rhombohedral Ge2AlTaO6 [No. 148] (R-3 atomic arrangement with 0% mixed pairs) was studied in MACE-MPA-0 (machine-learned potential) (remark: doubtful: it includes the strain energy of another functional's geometry), where its E_form equals -2.18 eV atom⁻¹.